First-principles data

Formula; Symmetry; Case; Method; Remark; Result
KNaBeGeCl6; R3; +2% biaxial strain in the (0001) plane; PBEsol; doubtful; hole effective mass (harmonic mean over directions) 4.430 m₀
Ba4Mg4AsP3O2; Amm2; -4.5% biaxial strain in the (010) plane; HSE06; -; calculated E_gap 0.62 eV
RbNaAg2Se2; C2/m; -; PET-OMat-S (machine-learned potential); -; "modulus of rigidity (Hill average) 4.30 GPa; VRH-averaged elastic modulus E 10.79 GPa; Hill-averaged Poisson ratio 0.256; longitudinal wave velocity of the polycrystalline aggregate 1.890 km s⁻¹; shear sound speed (polycrystalline) 1.082 km s⁻¹; Debye temperature from elastic constants 108.0 K"
ordered In0.8Al0.2As0.6Sb0.4; Imm2; -; PBEsol; -; average volume per atom 29.5 Å3/atom
CsMg3ZnPAs2; Pmm2; -0.5% biaxial strain in the (010) plane; LDA; -; hole effective mass (harmonic mean over directions) 0.384 m₀
Ti4Mn; I4/m; -; r2SCAN+rVV10; -; near-Fermi-level density of states (DOS, window half-width ≈ 0.2 eV) 1.103 states/eV per atom
CaZnSSe; R3m; -; LDA; -; E_form -1.28 eV per atom
manganese tetraboride; Immm; +3% shear strain between [001] and [100]; PBEsol; -; "near-Fermi-level density of states (DOS, window half-width ≈ 0.2 eV) 0.157 states/eV per atom; spin polarization near the Fermi level -11.52 %; highest spin magnetic moment among all atomic sites 0.553 Bohr magnetons; strain-induced change in total energy 4.940 meV atom⁻¹; shear component of the stress tensor 7.290 GPa"
CoAg2CuIn2; P3m1; -; MS-PBEl; doubtful: it includes the strain energy of another functional's geometry; E_form 0.07 eV per atom
FeCo3Ni3; P63/m; -; HSE06; -; calculated E_gap 0.00 eV
Pd2Co3In3; P-62m; on the lattice of Pd2Au3In3; PBEsol; -; magnetization M 0.65 μB/atom
chalcopyrite CdSnAs2; I-42d; -; r²SCAN; -; average volume per atom 28.4 Å3/atom